Calculated properties

Compound, Space group, Case, Theory, Remark, Result
titanium (Ti), P6_3/mmc, Cr solute, PBEsol on r2SCAN geometries, the same calculation in r2SCAN missed its lab check; this route is in doubt, "activation energy for interstitial diffusion at equilibrium, referenced to the most stable site 1.12 eV"
cobalt disilicide (CoSi2), Fm-3m, "Re solute, rich limits set by the pure elements or spontaneous vacancies, ignoring other compounds", RPBE on r2SCAN geometries, not checked against measurements, "activation energy for interstitial diffusion at equilibrium under Co-rich conditions, referenced to the most stable site 3.19 eV; activation energy for interstitial diffusion at equilibrium under Si-rich conditions, referenced to the most stable site 2.79 eV"
molybdenum mononitride (MoN), Pnma, "Fe solute, rich limits set by the pure elements or spontaneous vacancies, ignoring other compounds", RPBE on r2SCAN geometries, "not checked against measurements; the perfect host can distort, which makes this less sure; this route is in doubt", "activation energy for interstitial diffusion at equilibrium under Mo-rich conditions, referenced to the most stable site 6.02 eV; activation energy for interstitial diffusion at equilibrium under N-rich conditions, referenced to the most stable site 6.46 eV"
NiSi2, Fm-3m, "dissolved Ga, rich limits set by the pure elements or spontaneous vacancies, ignoring other compounds", optB86b-vdW on r2SCAN geometries, not checked against measurements, "activation energy for interstitial diffusion at equilibrium under Ni-rich conditions, referenced to the most stable site 5.65 eV; activation energy for interstitial diffusion at equilibrium under Si-rich conditions, referenced to the most stable site 5.16 eV"
Ta2C, P-3m1, "dissolved V, rich limits set by the pure elements or spontaneous vacancies, ignoring other compounds", RPBE on r2SCAN geometries, not checked against measurements, "activation energy for interstitial diffusion at equilibrium under Ta-rich conditions, referenced to the most stable site 7.78 eV; activation energy for interstitial diffusion at equilibrium under C-rich conditions, referenced to the most stable site 8.77 eV"
titanium diboride (TiB2), P6/mmm, "Be solute, rich limits set by the pure elements or spontaneous vacancies, ignoring other compounds", r2SCAN, not checked against measurements; may not be converged with the cell's size; this route is in doubt, "activation energy for interstitial diffusion at equilibrium under Ti-rich conditions, referenced to the most stable site 7.09 eV; activation energy for interstitial diffusion at equilibrium under B-rich conditions, referenced to the most stable site 5.68 eV"
divanadium nitride (V2N), P-31m, "Sn solute, rich limits set by the pure elements or spontaneous vacancies, ignoring other compounds", r2SCAN, not checked against measurements, "activation energy for interstitial diffusion at equilibrium under V-rich conditions, referenced to the most stable site 5.30 eV; activation energy for interstitial diffusion at equilibrium under N-rich conditions, referenced to the most stable site 6.94 eV"
hafnium (Hf), P6_3/mmc, Si solute, RPBE on r2SCAN geometries, the same calculation in r2SCAN missed its lab check, "activation energy for interstitial diffusion at equilibrium, referenced to the most stable site 2.28 eV"
ruthenium monosilicide (RuSi), Pm-3m, "Al solute, rich limits set by the pure elements or spontaneous vacancies, ignoring other compounds", RPBE on r2SCAN geometries, not checked against measurements, "activation energy for interstitial diffusion at equilibrium under Ru-rich conditions, referenced to the most stable site 8.22 eV; activation energy for interstitial diffusion at equilibrium under Si-rich conditions, referenced to the most stable site 7.75 eV"
TiC, Fm-3m, "dissolved Fe, rich limits set by the pure elements or spontaneous vacancies, ignoring other compounds", RPBE on r2SCAN geometries, not checked against measurements, "activation energy for interstitial diffusion at equilibrium under Ti-rich conditions, referenced to the most stable site 4.24 eV; activation energy for interstitial diffusion at equilibrium under C-rich conditions, referenced to the most stable site 4.74 eV"
tungsten mononitride (WN), Pm-3m, "V solute, rich limits set by the pure elements or spontaneous vacancies, ignoring other compounds", PBEsol on r2SCAN geometries, not checked against measurements; this route is in doubt, "activation energy for interstitial diffusion at equilibrium under W-rich conditions, referenced to the most stable site 6.69 eV; activation energy for interstitial diffusion at equilibrium under N-rich conditions, referenced to the most stable site 6.69 eV"
zirconium monocarbide (ZrC), Fm-3m, "Na solute, rich limits set by the pure elements or spontaneous vacancies, ignoring other compounds", r2SCAN, not checked against measurements, "activation energy for interstitial diffusion at equilibrium under Zr-rich conditions, referenced to the most stable site 2.62 eV; activation energy for interstitial diffusion at equilibrium under C-rich conditions, referenced to the most stable site 3.76 eV"
HfB2, P6/mmm, "dissolved Fe, rich limits set by the pure elements or spontaneous vacancies, ignoring other compounds", optB86b-vdW on r2SCAN geometries, not checked against measurements; may not be converged with the cell's size; a moment differs between the k-meshes; this route is in doubt, "activation energy for interstitial diffusion at equilibrium under Hf-rich conditions, referenced to the most stable site 6.48 eV; activation energy for interstitial diffusion at equilibrium under B-rich conditions, referenced to the most stable site 8.07 eV"
titanium disilicide (TiSi2), Fddd, "Ir solute, rich limits set by the pure elements or spontaneous vacancies, ignoring other compounds", optB86b-vdW on r2SCAN geometries, not checked against measurements, "activation energy for interstitial diffusion at equilibrium under Ti-rich conditions, referenced to the most stable site 2.73 eV; activation energy for interstitial diffusion at equilibrium under Si-rich conditions, referenced to the most stable site 3.74 eV"
tungsten carbide (WC), P-6m2, "Sb solute, rich limits set by the pure elements or spontaneous vacancies, ignoring other compounds", optB86b-vdW on r2SCAN geometries, not checked against measurements, "activation energy for interstitial diffusion at equilibrium under W-rich conditions, referenced to the most stable site 10.81 eV; activation energy for interstitial diffusion at equilibrium under C-rich conditions, referenced to the most stable site 11.30 eV"
titanium monosilicide (TiSi), Pnma, "Fe solute, rich limits set by the pure elements or spontaneous vacancies, ignoring other compounds", RPBE on r2SCAN geometries, not checked against measurements, "activation energy for interstitial diffusion at equilibrium under Ti-rich conditions, referenced to the most stable site 3.64 eV; activation energy for interstitial diffusion at equilibrium under Si-rich conditions, referenced to the most stable site 3.02 eV"
dimolybdenum carbide (Mo2C), Pbcn, "Mg solute, rich limits set by the pure elements or spontaneous vacancies, ignoring other compounds", PBEsol on r2SCAN geometries, not checked against measurements, "activation energy for interstitial diffusion at equilibrium under Mo-rich conditions, referenced to the most stable site 5.70 eV; activation energy for interstitial diffusion at equilibrium under C-rich conditions, referenced to the most stable site 6.01 eV"
ZrB2, P6/mmm, "dissolved Zn, rich limits set by the pure elements or spontaneous vacancies, ignoring other compounds", optB86b-vdW on r2SCAN geometries, not checked against measurements; may not be converged with the cell's size; this route is in doubt, "activation energy for interstitial diffusion at equilibrium under Zr-rich conditions, referenced to the most stable site 9.49 eV; activation energy for interstitial diffusion at equilibrium under B-rich conditions, referenced to the most stable site 9.32 eV"
rhodium silicide (RhSi), Pnma, "Na solute, rich limits set by the pure elements or spontaneous vacancies, ignoring other compounds", optB86b-vdW on r2SCAN geometries, not checked against measurements, "activation energy for interstitial diffusion at equilibrium under Rh-rich conditions, referenced to the most stable site 3.65 eV; activation energy for interstitial diffusion at equilibrium under Si-rich conditions, referenced to the most stable site 3.45 eV"
vanadium mononitride (VN), P-6m2, "Mg solute, rich limits set by the pure elements or spontaneous vacancies, ignoring other compounds", PBEsol on r2SCAN geometries, not checked against measurements; a structure wasn't relaxed in its final electronic state, "activation energy for interstitial diffusion at equilibrium under V-rich conditions, referenced to the most stable site 8.64 eV; activation energy for interstitial diffusion at equilibrium under N-rich conditions, referenced to the most stable site 11.39 eV"
tantalum disilicide (TaSi2), P6_222, "Ga solute, rich limits set by the pure elements or spontaneous vacancies, ignoring other compounds", PBEsol on r2SCAN geometries, not checked against measurements, "activation energy for interstitial diffusion at equilibrium under Ta-rich conditions, referenced to the most stable site 5.38 eV; activation energy for interstitial diffusion at equilibrium under Si-rich conditions, referenced to the most stable site 4.51 eV"
trinickel silicide (Ni3Si), Pm-3m, "Au solute, rich limits set by the pure elements or spontaneous vacancies, ignoring other compounds", PBEsol on r2SCAN geometries, not checked against measurements, "activation energy for interstitial diffusion at equilibrium under Ni-rich conditions, referenced to the most stable site 5.18 eV; activation energy for interstitial diffusion at equilibrium under Si-rich conditions, referenced to the most stable site 5.68 eV"
zirconium disilicide (ZrSi2), Cmcm, "Ir solute, rich limits set by the pure elements or spontaneous vacancies, ignoring other compounds", r2SCAN, not checked against measurements, "activation energy for interstitial diffusion at equilibrium under Zr-rich conditions, referenced to the most stable site 3.39 eV; activation energy for interstitial diffusion at equilibrium under Si-rich conditions, referenced to the most stable site 3.39 eV"
niobium disilicide (NbSi2), P6_222, "Ru solute, rich limits set by the pure elements or spontaneous vacancies, ignoring other compounds", optB86b-vdW on r2SCAN geometries, not checked against measurements, "activation energy for interstitial diffusion at equilibrium under Nb-rich conditions, referenced to the most stable site 3.37 eV; activation energy for interstitial diffusion at equilibrium under Si-rich conditions, referenced to the most stable site 4.97 eV"